With PBE0-D3(BJ)//ωB97X-D3(BJ), we obtain for gaseous MgCl(NMe2) (name: chloro(dimethylamido)magnesium) (remark: not checked against measurements) a vertical ionization energy of 7.70 eV, an adiabatic ionization energy of 7.45 eV, a vertical electron affinity of 0.24 eV, an adiabatic electron affinity of 0.89 eV and an anion vertical detachment energy of 1.58 eV. With B2GP-PLYP-D3(BJ)//ωB97X-D3(BJ), we obtain for gaseous CF2BrCF2Br (name: 1,2-dibromotetrafluoroethane) a vertical ionization energy of 11.16 eV and an adiabatic ionization energy of 10.52 eV. Calculations on gaseous Ga(NCO)2 (name: bis(isocyanato)gallium) with r2SCAN-D4//ωB97X-D3(BJ) (remark: not checked against measurements) yield a vertical ionization energy of 9.02 eV, an adiabatic ionization energy of 8.17 eV, a vertical electron affinity of 2.37 eV, an adiabatic electron affinity of 3.03 eV and an anion vertical detachment energy of 3.62 eV. Calculations on gaseous Hf(MeCp)(NMe2)2 (name: bis(dimethylamido)(methylcyclopentadienyl)hafnium) with ωB97M-V//ωB97X-D3(BJ) (remark: not checked against measurements) yield a vertical ionization energy of 5.38 eV and an adiabatic ionization energy of 5.16 eV. Calculations on gaseous AlEt2Cl (name: chlorodiethylaluminium) with B2GP-PLYP-D3(BJ)//ωB97X-D3(BJ) yield a vertical ionization energy of 9.38 eV and an adiabatic ionization energy of 8.74 eV. With B2GP-PLYP-D3(BJ)//ωB97X-D3(BJ), we obtain for gaseous AlHEt2 (name: diethylhydridoaluminium) a vertical ionization energy of 9.20 eV and an adiabatic ionization energy of 8.47 eV. With B2GP-PLYP-D3(BJ)//ωB97X-D3(BJ), we obtain for gaseous GaMe(tBu) (name: (tert-butyl)(methyl)gallium) (remark: not checked against measurements) a vertical ionization energy of 6.64 eV, an adiabatic ionization energy of 5.69 eV, a vertical electron affinity of 0.68 eV, an adiabatic electron affinity of 1.07 eV and an anion vertical detachment energy of 1.33 eV. With r2SCAN-D4//ωB97X-D3(BJ), we obtain for gaseous Fe(PF3)2 (name: bis(trifluorophosphine)iron) (remark: not checked against measurements) a vertical ionization energy of 7.77 eV, an adiabatic ionization energy of 6.71 eV, a vertical electron affinity of 1.47 eV, an adiabatic electron affinity of 1.76 eV and an anion vertical detachment energy of 1.97 eV. With CCSD(T)//ωB97X-D3(BJ), we obtain for gaseous SnMeCl3 (name: trichloro(methyl)tin) (remark: not checked against measurements) a vertical ionization energy of 11.31 eV, an adiabatic ionization energy of 10.53 eV, a vertical electron affinity of 0.34 eV, an adiabatic electron affinity of 1.67 eV and an anion vertical detachment energy of 3.11 eV. With PBE0-D3(BJ)//ωB97X-D3(BJ), we obtain for gaseous GeO (name: germanium monoxide) a vertical ionization energy of 10.99 eV. With ωB97M-V//ωB97X-D3(BJ), we obtain for gaseous GaMeCl (name: chloro(methyl)gallium) (remark: not checked against measurements) a vertical ionization energy of 8.10 eV, an adiabatic ionization energy of 6.96 eV, a vertical electron affinity of 1.38 eV, an adiabatic electron affinity of 1.91 eV and an anion vertical detachment energy of 2.27 eV. With ωB97M-V//ωB97X-D3(BJ), we obtain for gaseous ZrCp(NMe2)3 (name: (cyclopentadienyl)tris(dimethylamido)zirconium) (remark: not checked against measurements) a vertical ionization energy of 7.15 eV and an adiabatic ionization energy of 6.67 eV. With r2SCAN-D4//ωB97X-D3(BJ), we obtain for gaseous Se(vinyl)2 (name: divinylselenium) (remark: not checked against measurements) a vertical ionization energy of 7.97 eV and an adiabatic ionization energy of 7.68 eV. With CCSD(T)//ωB97X-D3(BJ), we obtain for gaseous SiMe3(OEt) (name: ethoxytrimethylsilane) (remark: not checked against measurements) a vertical ionization energy of 9.92 eV and an adiabatic ionization energy of 9.24 eV. With r2SCAN-D4//ωB97X-D3(BJ), we obtain for gaseous ZnCl(NH2) (name: amidochlorozinc) (remark: not checked against measurements) a vertical ionization energy of 9.50 eV, an adiabatic ionization energy of 9.23 eV, an adiabatic electron affinity of 0.52 eV and an anion vertical detachment energy of 1.72 eV. Calculations on gaseous BCl2(acac) (name: (acetylacetonato)dichloroborane) with ωB97M-V//ωB97X-D3(BJ) (remark: not checked against measurements) yield a vertical ionization energy of 9.83 eV, an adiabatic ionization energy of 9.26 eV, a vertical electron affinity of 0.91 eV, an adiabatic electron affinity of 1.36 eV and an anion vertical detachment energy of 1.69 eV.